DFT results

Compound, Space group, System, Functional, Remark, Surface energy [J/m2]
copper(II) chromate (CuCrO4), #2, (001) surface plane, r²SCAN+U+rVV10, -, 0.24
Ga2InS4, #44, (011) surface plane, r²SCAN+rVV10, -, 0.53
Ba7Sr6HgO28, #2, (021) surface plane, r²SCAN, may be polar, 0.48
ReN2H, #160, (10-17) surface plane, r²SCAN+rVV10, may be polar, 2.05